Relaxed structures from a DFT study of the hcp Ru(0001) / 7 atomic planes of N-terminated rock-salt TaN(111) / hcp Ru(0001) junction

They can include metastable forms and reference structures, such as a clean host or a free molecule. Learned potentials proposed many of the starting structures, and made any amorphous part.

The stack (N12Ru40Ta9), relaxed in r2SCAN under constraints:
61
Lattice="5.4007 0 0 -2.7003 4.6771 0 0 0 42" pbc="T T F"
Ru -0.09 1.559 5.399
Ru 2.61 1.559 5.399
Ru -1.44 3.898 5.399
Ru 1.26 3.898 5.399
Ru 2.61 0 7.532
Ru 5.311 0 7.532
Ru 1.26 2.339 7.532
Ru 3.961 2.339 7.532
Ru -0.082 1.568 9.662
Ru 2.604 1.568 9.664
Ru -1.439 3.901 9.676
Ru 1.26 3.893 9.662
Ru 2.624 0.013 11.8
Ru 5.293 0.008 11.796
Ru 1.26 2.34 11.837
Ru 3.963 2.322 11.801
Ru -0.087 1.535 13.891
Ru 2.634 1.577 13.898
Ru -1.444 3.904 13.853
Ru 1.237 3.909 13.896
Ta -1.407 3.851 16.281
N 3.046 2.24 16.936
N 0.464 3.86 16.933
N 0.367 0.792 16.958
Ta 3.994 0.733 17.912
Ta 1.291 2.289 17.983
N 2.242 0.837 19.306
N -0.494 2.268 19.259
N 2.09 3.876 19.304
Ta 3.19 2.489 20.504
Ta 0.195 3.886 20.508
Ta 0.423 0.681 20.559
N 3.941 0.757 21.673
N 1.316 2.357 21.663
N -1.352 3.756 21.931
Ta 2.122 0.761 22.97
Ta 2.211 3.931 23.005
N 0.424 0.699 24.116
N 2.836 2.341 24.156
N 0.478 4.104 24.152
Ta -0.57 2.407 24.364
Ru 0.763 0.078 26.427
Ru 2.273 2.353 26.39
Ru 0.783 4.593 26.396
Ru -0.52 2.33 26.705
Ru 2.178 0.784 28.49
Ru 4.861 0.727 28.605
Ru 0.875 3.135 28.598
Ru 3.49 3.156 28.594
Ru 0.841 0.015 30.72
Ru 3.507 0.008 30.723
Ru -0.525 2.341 30.701
Ru 2.179 2.322 30.72
Ru 2.176 0.78 32.849
Ru 4.876 0.78 32.849
Ru 0.826 3.118 32.849
Ru 3.526 3.118 32.849
Ru 0.827 0 34.981
Ru 3.527 0 34.981
Ru -0.524 2.339 34.981
Ru 2.176 2.339 34.981

The stack (N12Ru40Ta9), relaxed in r2SCAN under constraints:
61
Lattice="5.4007 0 0 -2.7003 4.6771 0 0 0 42" pbc="T T F"
Ru -0.09 1.559 5.398
Ru 2.61 1.559 5.398
Ru -1.44 3.898 5.398
Ru 1.26 3.898 5.398
Ru 2.61 0 7.531
Ru 5.311 0 7.531
Ru 1.26 2.339 7.531
Ru 3.961 2.339 7.531
Ru -0.091 1.567 9.674
Ru 2.611 1.563 9.653
Ru -1.434 3.899 9.674
Ru 1.257 3.896 9.675
Ru 2.613 0.018 11.8
Ru 5.31 0.002 11.77
Ru 1.271 2.33 11.8
Ru 3.947 2.335 11.799
Ru -0.074 1.594 13.919
Ru 2.611 1.562 13.879
Ru -1.423 3.875 13.918
Ru 1.226 3.896 13.923
Ta 5.302 0.001 16.181
Ta -0.083 3.129 16.238
N 1.714 0.044 17.055
N 4.374 1.564 17.053
N 1.724 3.117 17.095
Ta 2.63 1.526 17.964
N 3.393 0.22 19.467
N 0.908 1.609 19.6
N 3.434 3.07 19.603
Ta 1.563 3.39 20.287
Ta 1.568 0.168 20.818
Ta 4.345 1.773 20.821
N 0.004 3.248 21.697
N 2.464 4.67 21.698
N 2.726 1.371 21.87
Ta 0.889 4.556 23.328
N 4.476 1.41 24.241
N 1.784 3.023 24.217
N -0.879 4.538 24.244
Ta 0.896 1.437 25.06
Ta 3.588 2.99 25.114
Ru -0.425 2.205 27.381
Ru 2.222 2.179 27.379
Ru 0.891 4.546 27.421
Ru -1.826 4.575 27.381
Ru 2.253 0.641 29.5
Ru 4.929 0.636 29.501
Ru 0.887 3.001 29.499
Ru 3.59 2.985 29.53
Ru -0.456 2.202 31.625
Ru 2.235 2.205 31.625
Ru 0.891 4.546 31.646
Ru -1.808 4.551 31.626
Ru 2.24 0.645 33.769
Ru 4.94 0.645 33.769
Ru 0.89 2.983 33.769
Ru 3.59 2.983 33.769
Ru -0.46 2.204 35.901
Ru 2.24 2.204 35.901
Ru -1.811 4.542 35.901
Ru 0.889 4.542 35.901

The stack (N12Ru40Ta9), relaxed in r2SCAN under constraints:
61
Lattice="5.4007 0 0 -2.7003 4.6771 0 0 0 42" pbc="T T F"
Ru -0.9 1.559 5.063
Ru 1.8 1.559 5.063
Ru -2.25 3.898 5.063
Ru 0.45 3.898 5.063
Ru 1.8 0 7.196
Ru 4.501 0 7.196
Ru 0.45 2.339 7.196
Ru 3.15 2.339 7.196
Ru -0.899 1.563 9.318
Ru 1.799 1.567 9.339
Ru 0.456 3.899 9.339
Ru 3.147 3.896 9.34
Ru 1.8 0.002 11.434
Ru 4.501 0.019 11.463
Ru 0.436 2.333 11.464
Ru 3.162 2.332 11.464
Ru -0.901 1.562 13.547
Ru 1.819 1.589 13.585
Ru 0.465 3.871 13.586
Ru 3.115 3.903 13.585
Ta -0.897 4.676 15.844
Ta 1.802 3.118 15.899
N 0.923 1.55 16.767
N -1.8 3.135 16.765
N 0.886 4.664 16.769
Ta -0.896 1.558 17.454
N 4.472 1.559 19.375
N 1.741 0.032 19.568
N 1.741 3.085 19.566
Ta 2.662 1.558 20.57
Ta -0.039 3.266 20.568
Ta 2.662 4.529 20.568
N 3.584 0.032 21.569
N 3.583 3.086 21.572
N 0.853 1.559 21.762
Ta 0.818 1.56 23.684
N 4.4 1.552 24.37
N 1.722 3.139 24.368
N -0.965 4.667 24.372
Ta 3.519 3.119 25.238
Ta 3.521 0.001 25.293
Ru 0.816 1.562 27.59
Ru 3.497 1.589 27.551
Ru -0.549 3.868 27.552
Ru 2.201 3.903 27.552
Ru 0.815 0.018 29.673
Ru 3.516 0.001 29.703
Ru -0.522 2.332 29.673
Ru 2.153 2.33 29.674
Ru 0.817 1.562 31.819
Ru 3.518 1.567 31.798
Ru -0.539 3.899 31.798
Ru 2.171 3.895 31.798
Ru -0.534 2.337 33.942
Ru 2.166 2.337 33.942
Ru -1.885 4.676 33.942
Ru 0.815 4.676 33.942
Ru 0.816 1.558 36.075
Ru 3.516 1.558 36.075
Ru -0.534 3.896 36.075
Ru 2.166 3.896 36.075

The stack (N12Ru40Ta9), relaxed in r2SCAN under constraints:
61
Lattice="5.4007 0 0 -2.7003 4.6771 0 0 0 42" pbc="T T F"
Ru 0 1.559 5.729
Ru 2.7 1.559 5.729
Ru -1.35 3.898 5.729
Ru 1.35 3.898 5.729
Ru 0 0 7.862
Ru 2.7 0 7.862
Ru -1.35 2.339 7.862
Ru 1.35 2.339 7.862
Ru 0.009 1.567 9.992
Ru 2.695 1.567 9.994
Ru -1.349 3.901 10.005
Ru 1.35 3.892 9.992
Ru 2.714 0.012 12.131
Ru 5.383 0.007 12.126
Ru 4.054 2.322 12.13
Ru 1.35 2.34 12.167
Ru 0.004 1.534 14.222
Ru 2.726 1.575 14.225
Ru -1.355 3.904 14.182
Ru 1.326 3.91 14.227
Ta -1.303 3.869 16.617
N 0.47 0.8 17.309
N 3.171 2.253 17.277
N 0.562 3.86 17.273
Ta 4.092 0.705 18.284
Ta 1.44 2.289 18.307
N 2.353 0.852 19.639
N -0.368 2.243 19.631
N 2.18 3.869 19.637
Ta 0.53 0.69 20.887
Ta 3.293 2.483 20.877
Ta 0.296 3.878 20.86
N 4.079 0.754 22.034
N 1.399 2.315 22.049
N -1.025 3.421 22.472
Ta 2.389 3.86 23.238
Ta 2.283 0.667 23.282
Ta -0.386 2.347 24.147
N 0.551 0.625 24.437
N 3.054 2.274 24.471
N 0.649 4.005 24.535
Ru 3.664 2.805 26.44
Ru -0.159 0.588 26.479
Ru 2.43 0.56 26.52
Ru 1.008 3.041 26.48
Ru 1.082 1.388 28.539
Ru 3.785 1.358 28.54
Ru -0.298 3.702 28.55
Ru 2.422 3.718 28.588
Ru -0.271 0.6 30.707
Ru 2.42 0.596 30.705
Ru -1.63 2.926 30.695
Ru 1.067 2.933 30.7
Ru 1.07 1.37 32.832
Ru 3.77 1.37 32.832
Ru -0.28 3.708 32.832
Ru 2.42 3.708 32.832
Ru -0.28 0.59 34.965
Ru 2.42 0.59 34.965
Ru -1.63 2.929 34.965
Ru 1.07 2.929 34.965

The stack (N12Ru40Ta9), relaxed in r2SCAN under constraints:
61
Lattice="5.4007 0 0 -2.7003 4.6771 0 0 0 42" pbc="T T F"
Ru 0 1.559 6.5
Ru 2.7 1.559 6.5
Ru -1.35 3.898 6.5
Ru 1.35 3.898 6.5
Ru 0 0 8.633
Ru 2.7 0 8.633
Ru -1.35 2.339 8.633
Ru 1.35 2.339 8.633
Ru -0.005 1.567 10.769
Ru 2.703 1.561 10.76
Ru -1.339 3.906 10.757
Ru 1.349 3.899 10.764
Ru 2.72 0.007 12.926
Ru 1.334 2.328 12.915
Ru -1.352 2.36 12.926
Ru -2.69 4.677 12.876
Ru 2.677 1.593 14.948
Ru -0.162 1.532 15.025
Ru 1.413 3.795 14.982
Ru -1.291 4.006 14.986
N 2.077 2.989 16.927
N 4.48 1.262 16.995
N -0.902 4.594 17.031
Ta 0.123 2.922 17.316
Ta 2.702 1.397 18.185
Ta -2.58 4.571 18.228
N 0.731 1.834 18.993
N 3.673 2.91 19.434
N 0.988 4.485 19.418
Ta -0.622 1.366 20.589
Ta 1.789 2.747 20.606
Ta -0.854 4.546 20.579
N 2.896 1.367 21.829
N 0.042 2.992 21.836
N 2.724 4.384 21.828
Ta 3.643 2.946 23.184
Ta 0.987 4.532 23.157
N 4.523 1.375 24.185
N 1.907 2.986 24.19
N -0.787 4.438 24.159
Ta 0.983 1.368 24.85
Ru 2.311 3.642 27.246
Ru 0.958 1.328 27.289
Ru 3.685 1.344 27.251
Ru -0.412 3.686 27.25
Ru -0.403 2.118 29.346
Ru 2.327 2.113 29.342
Ru -1.742 4.427 29.345
Ru 0.96 4.445 29.307
Ru 0.962 1.328 31.469
Ru 3.663 1.32 31.481
Ru -0.381 3.673 31.481
Ru 2.305 3.672 31.481
Ru -0.389 2.105 33.612
Ru 2.311 2.105 33.612
Ru -1.739 4.443 33.612
Ru 0.961 4.443 33.612
Ru 0.961 1.325 35.745
Ru 3.661 1.325 35.745
Ru -0.389 3.664 35.745
Ru 2.311 3.664 35.745

The stack (N12Ru40Ta9), relaxed in r2SCAN under constraints:
61
Lattice="5.4007 0 0 -2.7003 4.6771 0 0 0 42" pbc="T T F"
Ru -0.9 1.559 6.5
Ru 1.8 1.559 6.5
Ru -2.25 3.898 6.5
Ru 0.45 3.898 6.5
Ru 1.8 0 8.633
Ru 4.501 0 8.633
Ru 0.45 2.339 8.633
Ru 3.15 2.339 8.633
Ru -0.9 1.56 10.765
Ru 1.799 1.56 10.765
Ru -2.247 3.902 10.762
Ru 0.449 3.903 10.764
Ru 1.802 0.003 12.923
Ru 0.453 2.349 12.905
Ru 3.143 2.338 12.906
Ru 1.807 4.671 12.907
Ru -0.893 1.561 14.919
Ru 1.721 1.549 15.003
Ru -2.205 3.838 14.993
Ru 0.468 3.98 15.004
N 3.508 0.009 16.902
N 0.878 1.567 16.891
N 3.527 3.199 16.912
Ta 5.356 0.049 18.025
Ta 2.642 1.574 18.015
Ta -0.079 3.157 18.004
N 3.661 0.045 19.437
N 0.775 1.707 19.423
N 3.475 3.031 19.438
Ta 1.731 0.03 20.355
Ta 4.461 1.601 20.816
Ta 1.722 3.151 20.781
N 0.089 0.011 21.838
N 2.571 1.481 21.831
N -0.142 3.31 21.846
Ta 0.831 1.61 23.236
Ta 3.547 0.053 23.251
Ta 3.543 3.158 23.272
N 5.313 0.049 24.358
N 2.647 1.628 24.364
N -0.034 3.14 24.358
Ru 4.544 0.072 26.265
Ru 3.057 2.361 26.254
Ru 0.373 2.503 26.269
Ru 1.762 0.092 26.361
Ru 1.762 3.203 28.339
Ru 0.404 0.876 28.367
Ru 3.123 0.864 28.366
Ru -0.947 3.196 28.365
Ru 1.76 0.088 30.504
Ru 4.461 0.083 30.507
Ru 0.412 2.427 30.507
Ru 3.108 2.426 30.504
Ru 0.41 0.864 32.635
Ru 3.11 0.864 32.635
Ru -0.94 3.202 32.635
Ru 1.76 3.202 32.635
Ru 1.76 0.084 34.768
Ru 4.46 0.084 34.768
Ru 0.41 2.423 34.768
Ru 3.11 2.423 34.768

The stack (N12Ru40Ta9), relaxed in r2SCAN under constraints:
61
Lattice="5.4007 0 0 -2.7003 4.6771 0 0 0 42" pbc="T T F"
Ru -0.09 1.559 5.398
Ru 2.61 1.559 5.398
Ru -1.44 3.898 5.398
Ru 1.26 3.898 5.398
Ru 2.61 0 7.531
Ru 5.311 0 7.531
Ru 1.26 2.339 7.531
Ru 3.961 2.339 7.531
Ru -0.091 1.555 9.668
Ru 2.606 1.568 9.667
Ru -1.432 3.901 9.667
Ru 1.262 3.9 9.676
Ru 2.624 0.014 11.779
Ru 1.244 2.348 11.781
Ru 3.96 2.34 11.788
Ru 2.614 4.661 11.779
Ru -0.115 1.532 13.893
Ru 2.596 1.599 13.898
Ru -1.398 3.892 13.895
Ru 1.259 3.904 14.007
Ta 3.079 0.737 16.281
Ta 0.391 2.397 16.264
Ta 2.998 3.914 16.262
N 4.876 0.832 17.07
N 2.183 2.319 17.073
N -0.591 3.896 17.073
N 3.082 0.761 19.892
N 0.374 2.298 20.012
N 3.073 3.907 20.012
Ta 3.905 2.287 20.784
Ta 1.207 3.913 20.792
Ta 1.146 0.763 21.051
N 4.793 0.767 22.113
N 2.324 2.161 22.154
N -0.375 4.05 22.158
Ta 3.121 0.768 23.397
N 1.397 0.765 24.63
N 4.058 2.308 24.627
N 1.368 3.916 24.63
Ta 0.469 2.337 25.363
Ta -2.229 3.882 25.386
Ru 0.486 0.802 27.775
Ru 3.204 0.771 27.8
Ru -0.817 3.11 27.775
Ru 1.829 3.081 27.776
Ru -0.847 1.541 29.876
Ru 1.854 1.556 29.877
Ru -2.201 3.888 29.896
Ru 0.491 3.889 29.876
Ru 0.503 0.775 32.006
Ru 3.201 0.772 32.011
Ru -0.85 3.106 32.006
Ru 1.847 3.113 32.006
Ru -0.851 1.549 34.15
Ru 1.849 1.549 34.15
Ru -2.201 3.887 34.15
Ru 0.499 3.887 34.15
Ru 0.499 0.769 36.282
Ru 3.199 0.769 36.282
Ru -0.851 3.108 36.282
Ru 1.849 3.108 36.282

The stack (N12Ru40Ta9), relaxed in r2SCAN under constraints:
61
Lattice="5.4007 0 0 -2.7003 4.6771 0 0 0 42" pbc="T T F"
Ru -0.09 1.559 5.398
Ru 2.61 1.559 5.398
Ru -1.44 3.898 5.398
Ru 1.26 3.898 5.398
Ru 2.61 0 7.531
Ru 5.311 0 7.531
Ru 1.26 2.339 7.531
Ru 3.961 2.339 7.531
Ru -0.093 1.564 9.673
Ru 2.611 1.563 9.668
Ru -1.436 3.903 9.674
Ru 1.259 3.896 9.674
Ru 2.617 0.003 11.804
Ru 5.309 0.001 11.783
Ru 1.256 2.331 11.802
Ru 3.956 2.347 11.801
Ru -0.076 1.595 13.904
Ru 2.611 1.559 13.879
Ru -1.422 3.872 13.902
Ru 1.227 3.898 13.901
Ta 5.308 0.04 16.294
Ta -0.108 3.15 16.317
N 1.713 0.057 17.048
N 1.718 3.134 17.043
N 4.378 1.583 17.052
Ta 2.577 1.64 18.287
N 0.97 1.635 19.52
N 3.384 3.027 19.52
N 3.408 0.197 19.565
Ta 1.585 3.356 20.622
Ta 1.645 0.204 20.897
Ta 4.286 1.728 20.897
N 5.226 0.112 21.662
N -0.126 3.259 21.662
N 2.553 1.68 21.786
N 1.619 0.093 24.701
N 4.396 1.681 24.702
N 1.632 3.291 24.704
Ta 3.415 0.178 25.512
Ta 0.809 1.694 25.511
Ta 3.424 3.194 25.511
Ru 2.56 1.695 27.771
Ru -0.18 1.69 27.886
Ru 1.244 4.004 27.883
Ru -1.473 4.071 27.883
Ru 2.579 0.144 30
Ru 5.263 0.138 29.993
Ru 1.209 2.459 30.001
Ru 3.896 2.487 30
Ru -0.145 1.699 32.114
Ru 2.563 1.697 32.105
Ru -1.484 4.041 32.113
Ru 1.215 4.029 32.114
Ru 2.561 0.137 34.25
Ru 5.261 0.137 34.25
Ru 1.211 2.475 34.25
Ru 3.911 2.475 34.25
Ru -0.139 1.696 36.382
Ru 2.561 1.696 36.382
Ru -1.49 4.034 36.382
Ru 1.21 4.034 36.382

The stack (N12Ru40Ta9), relaxed in r2SCAN under constraints:
61
Lattice="5.4007 0 0 -2.7003 4.6771 0 0 0 42" pbc="T T F"
Ru -0.09 1.559 5.398
Ru 2.61 1.559 5.398
Ru -1.44 3.898 5.398
Ru 1.26 3.898 5.398
Ru 2.61 0 7.531
Ru 5.311 0 7.531
Ru 1.26 2.339 7.531
Ru 3.961 2.339 7.531
Ru -0.07 1.57 9.661
Ru 2.598 1.574 9.661
Ru -1.441 3.899 9.678
Ru 1.255 3.882 9.66
Ru 2.645 0.036 11.78
Ru 5.26 0.015 11.778
Ru 3.977 2.291 11.779
Ru 1.263 2.34 11.887
Ru -1.444 3.899 13.67
Ru -0.046 1.461 13.974
Ru 2.677 1.641 13.971
Ru 1.152 3.911 13.985
Ta -1.429 3.904 16.024
N 0.267 0.944 16.194
N 2.963 2.191 16.195
N 0.564 3.898 16.181
Ta 3.97 0.785 17.367
Ta 1.275 2.34 17.387
N 2.132 0.73 18.545
N -0.567 2.389 18.548
N 2.095 3.903 18.612
Ta 0.465 0.914 19.867
Ta 3.162 2.214 19.866
Ta 0.132 3.905 19.863
N 3.989 0.703 20.943
N 1.288 2.424 20.945
N -1.552 3.902 21.017
Ta 2.132 3.901 22.197
N 0.288 0.76 23.409
N 3 2.376 23.412
N 0.36 3.898 23.417
Ta 2.113 0.782 24.149
Ta -0.584 2.348 24.175
Ru 3.424 1.546 26.548
Ru 0.78 1.569 26.548
Ru -0.621 3.941 26.548
Ru 2.095 3.912 26.575
Ru 3.45 0.018 28.649
Ru 0.746 0.004 28.653
Ru -0.606 2.351 28.672
Ru 2.086 2.355 28.652
Ru 0.746 1.569 30.78
Ru 3.442 1.575 30.779
Ru -0.602 3.915 30.78
Ru 2.095 3.913 30.788
Ru 0.744 0.012 32.923
Ru 3.445 0.012 32.923
Ru -0.606 2.35 32.923
Ru 2.095 2.35 32.923
Ru 0.745 1.571 35.055
Ru 3.445 1.571 35.055
Ru -0.606 3.909 35.055
Ru 2.094 3.909 35.055

The stack (N12Ru40Ta9), relaxed in r2SCAN under constraints:
61
Lattice="5.4007 0 0 -2.7003 4.6771 0 0 0 42" pbc="T T F"
Ru -0.09 1.559 5.398
Ru 2.61 1.559 5.398
Ru -1.44 3.898 5.398
Ru 1.26 3.898 5.398
Ru 2.61 0 7.531
Ru 5.311 0 7.531
Ru 1.26 2.339 7.531
Ru 3.961 2.339 7.531
Ru -0.095 1.563 9.661
Ru 2.612 1.563 9.656
Ru -1.437 3.903 9.661
Ru 1.263 3.899 9.662
Ru 5.315 0.001 11.797
Ru 1.246 2.335 11.812
Ru 3.966 2.355 11.818
Ru -0.079 4.672 11.808
Ru 2.603 1.563 13.822
Ru -0.215 1.556 13.906
Ru 1.322 3.789 13.898
Ru -1.368 4.007 13.898
N 1.903 3.071 15.8
N 1.712 0.066 15.85
N 4.441 1.409 15.868
Ta -0.025 3.092 16.371
Ta 2.705 1.539 16.972
Ta 2.676 4.557 17.059
N -1.593 3.058 18.084
N 0.769 4.559 18.103
N 0.806 1.556 18.152
Ta 1.858 3.034 19.328
Ta -0.939 1.745 19.543
Ta -1.14 4.585 19.496
N 5.235 0.011 20.54
N 2.711 1.387 20.492
N 0.003 3.174 20.577
Ta 0.854 4.591 21.909
N 4.422 1.474 23.005
N 1.756 3.1 22.969
N -0.901 4.626 22.995
Ta 0.853 1.512 23.758
Ta 3.563 3.068 23.802
Ru 0.844 0.01 26.124
Ru -0.453 2.317 26.125
Ru 2.186 2.29 26.123
Ru 0.86 4.658 26.161
Ru 4.906 0.748 28.236
Ru 2.218 0.757 28.234
Ru 0.854 3.106 28.236
Ru 3.559 3.096 28.259
Ru -0.488 2.313 30.361
Ru 2.206 2.318 30.361
Ru -1.838 4.66 30.362
Ru 0.86 4.657 30.376
Ru 2.21 0.755 32.506
Ru 4.91 0.755 32.506
Ru 0.86 3.093 32.506
Ru 3.56 3.093 32.506
Ru -0.49 2.314 34.638
Ru 2.21 2.314 34.638
Ru -1.841 4.652 34.638
Ru 0.859 4.652 34.638

The stack (N12Ru40Ta9), relaxed in r2SCAN under constraints:
61
Lattice="5.4007 0 0 -2.7003 4.6771 0 0 0 42" pbc="T T F"
Ru -0.09 1.559 5.398
Ru 2.61 1.559 5.398
Ru -1.44 3.898 5.398
Ru 1.26 3.898 5.398
Ru 2.61 0 7.531
Ru 5.311 0 7.531
Ru 1.26 2.339 7.531
Ru 3.961 2.339 7.531
Ru -0.092 1.564 9.674
Ru 2.611 1.563 9.666
Ru -1.436 3.902 9.674
Ru 1.259 3.896 9.675
Ru 2.617 0.005 11.805
Ru 5.309 0.001 11.782
Ru 1.258 2.331 11.804
Ru 3.954 2.345 11.801
Ru -0.078 1.595 13.908
Ru 2.61 1.56 13.879
Ru -1.422 3.872 13.905
Ru 1.228 3.898 13.906
Ta 5.327 0.024 16.281
Ta -0.082 3.145 16.306
N 1.74 0.068 17.038
N 4.388 1.575 17.045
N 1.743 3.114 17.042
Ta 2.63 1.599 18.261
N 3.488 3.086 19.44
N 3.491 0.132 19.51
N 0.929 1.61 19.508
Ta -0.788 1.65 20.587
Ta 1.681 3.338 20.589
Ta -1.066 4.545 20.591
N 2.613 1.565 21.844
N 5.371 0.019 21.907
N -0.117 3.185 21.912
Ta 3.552 0.073 23.088
Ta 0.849 1.639 23.067
N 1.844 0.245 24.273
N 4.537 1.464 24.26
N 1.565 3.175 24.259
Ta 3.553 3.192 24.428
Ru 2.156 0.744 26.47
Ru 4.831 0.925 26.483
Ru 0.953 3.192 26.48
Ru 3.549 3.176 26.783
Ru 0.85 1.621 28.567
Ru 3.534 1.57 28.676
Ru -0.455 3.971 28.674
Ru 2.162 3.997 28.673
Ru 2.181 0.848 30.795
Ru -0.488 0.855 30.792
Ru 0.851 3.162 30.793
Ru 3.546 3.18 30.776
Ru 0.848 1.619 32.923
Ru 3.548 1.619 32.923
Ru -0.503 3.958 32.923
Ru 2.197 3.958 32.923
Ru 2.198 0.84 35.055
Ru 4.898 0.84 35.055
Ru 0.847 3.178 35.055
Ru 3.547 3.178 35.055

The stack (N12Ru40Ta9), relaxed in r2SCAN under constraints:
61
Lattice="5.4007 0 0 -2.7003 4.6771 0 0 0 42" pbc="T T F"
Ru -0.09 1.559 5.398
Ru 2.61 1.559 5.398
Ru -1.44 3.898 5.398
Ru 1.26 3.898 5.398
Ru 2.61 0 7.531
Ru 5.311 0 7.531
Ru 1.26 2.339 7.531
Ru 3.961 2.339 7.531
Ru -0.091 1.565 9.675
Ru 2.612 1.563 9.66
Ru -1.434 3.9 9.675
Ru 1.258 3.896 9.676
Ru 2.615 0.011 11.802
Ru 5.31 0.001 11.776
Ru 1.264 2.331 11.802
Ru 3.951 2.339 11.801
Ru -0.074 1.59 13.913
Ru 2.61 1.561 13.878
Ru -1.422 3.874 13.915
Ru 1.225 3.898 13.911
Ta 2.609 4.675 16.241
Ta -0.096 3.114 16.269
N 4.365 1.551 17.042
N 1.732 3.082 17.037
N 1.72 0.026 17.065
Ta 2.598 1.551 18.12
N 3.495 0.142 19.503
N 0.935 1.577 19.487
N 3.42 3.02 19.509
Ta -0.796 1.706 20.54
Ta 1.58 3.285 20.487
Ta -0.988 4.557 20.706
N 5.312 0.048 21.869
N 2.521 1.57 21.963
N 0.118 2.941 21.957
Ta -1.784 3.121 23.005
Ta 0.801 4.641 23.038
Ta 0.914 1.592 23.681
N 4.383 1.567 24.144
N 1.856 3.247 24.224
N -0.898 4.559 24.238
Ru -0.607 2.175 26.143
Ru 2.096 2.405 26.137
Ru -1.77 4.633 26.154
Ru 0.799 4.622 26.221
Ru 2.155 0.741 28.233
Ru 4.867 0.719 28.234
Ru 0.794 3.053 28.227
Ru 3.511 3.065 28.25
Ru -0.544 2.283 30.385
Ru 2.153 2.292 30.382
Ru -1.891 4.626 30.383
Ru 0.807 4.623 30.388
Ru 2.156 0.726 32.513
Ru 4.856 0.726 32.513
Ru 0.806 3.064 32.513
Ru 3.506 3.064 32.513
Ru -0.544 2.285 34.645
Ru 2.156 2.285 34.645
Ru -1.895 4.623 34.645
Ru 0.805 4.623 34.645

One of the parted halves (N12Ru20Ta9), relaxed in r2SCAN with the first 8 atoms held:
41
Lattice="5.4007 0 0 -2.7003 4.6771 0 0 0 42" pbc="T T F"
Ru 2.24 0.645 33.769
Ru 4.94 0.645 33.769
Ru 0.89 2.983 33.769
Ru 3.59 2.983 33.769
Ru -0.46 2.204 35.901
Ru 2.24 2.204 35.901
Ru -1.811 4.542 35.901
Ru 0.889 4.542 35.901
Ta 2.773 4.537 16.501
N 4.562 1.419 17.098
N 1.863 2.976 17.099
N -0.82 4.536 17.1
Ta 2.772 1.418 18.201
Ta 0.074 2.975 18.205
N 0.979 1.433 19.409
N 3.682 2.96 19.41
N 0.863 4.537 19.469
Ta -0.7 1.529 20.728
Ta 1.999 2.868 20.725
Ta -1.037 4.538 20.667
N 2.806 1.332 21.774
N 0.105 3.063 21.776
N 2.667 4.537 21.883
Ta 0.956 4.535 23.054
N 4.49 1.398 24.251
N 1.801 3.004 24.253
N -0.83 4.53 24.271
Ta 0.916 1.413 24.996
Ta 3.62 2.983 25.023
Ru -0.426 2.202 27.393
Ru 2.218 2.18 27.394
Ru 0.888 4.545 27.421
Ru -1.828 4.575 27.394
Ru 4.94 0.636 29.499
Ru 2.244 0.65 29.495
Ru 0.881 2.988 29.497
Ru 3.589 2.984 29.518
Ru -0.459 2.202 31.625
Ru 2.236 2.208 31.625
Ru -1.808 4.548 31.626
Ru 0.889 4.546 31.634

One of the parted halves (N12Ru20Ta9), relaxed in r2SCAN with the first 8 atoms held:
41
Lattice="5.4007 0 0 -2.7003 4.6771 0 0 0 42" pbc="T T F"
Ru 2.24 0.645 33.769
Ru 4.94 0.645 33.769
Ru 0.89 2.983 33.769
Ru 3.59 2.983 33.769
Ru -0.46 2.204 35.901
Ru 2.24 2.204 35.901
Ru -1.811 4.542 35.901
Ru 0.889 4.542 35.901
N 1.86 3.077 17.118
N -0.821 4.661 17.086
N -0.845 1.532 17.163
Ta 0.092 3.161 17.902
Ta -2.61 4.662 17.877
Ta 2.807 1.559 18.238
N -1.735 3.185 19.31
N 0.909 1.437 19.371
N 0.947 4.522 19.358
Ta -0.897 1.595 20.673
Ta 1.951 2.843 20.698
Ta -1.12 4.49 20.785
N 2.706 1.321 21.808
N 0.066 3.093 21.769
N 2.616 4.558 21.836
Ta 0.931 4.561 23.02
N 4.474 1.41 24.237
N 1.782 3.02 24.255
N -0.859 4.536 24.277
Ta 0.897 1.429 24.986
Ta 3.598 2.989 25.017
Ru -0.429 2.202 27.394
Ru 2.217 2.179 27.395
Ru 0.888 4.544 27.421
Ru -1.829 4.577 27.396
Ru 4.941 0.636 29.498
Ru 2.243 0.651 29.496
Ru 0.88 2.986 29.497
Ru 3.588 2.984 29.516
Ru -0.46 2.202 31.625
Ru 2.236 2.208 31.625
Ru -1.808 4.548 31.626
Ru 0.889 4.545 31.633

One of the parted halves (Ru20), relaxed in r2SCAN with the first 8 atoms held:
20
Lattice="5.4007 0 0 -2.7003 4.6771 0 0 0 42" pbc="T T F"
Ru -0.09 1.559 5.398
Ru 2.61 1.559 5.398
Ru -1.44 3.898 5.398
Ru 1.26 3.898 5.398
Ru 2.61 0 7.531
Ru 5.311 0 7.531
Ru 1.26 2.339 7.531
Ru 3.961 2.339 7.531
Ru -0.09 1.564 9.664
Ru 2.611 1.564 9.664
Ru -1.44 3.903 9.664
Ru 1.26 3.903 9.664
Ru 2.611 0 11.814
Ru 5.311 0 11.814
Ru 1.261 2.339 11.813
Ru 3.961 2.339 11.814
Ru -0.091 1.561 13.867
Ru 2.612 1.56 13.867
Ru -1.439 3.9 13.866
Ru 1.26 3.901 13.867
